DFT results

Task: estimate the DFT-LDA result for InGaSe2 [P63mc].
Answer: volume 25.6 Å³ per atom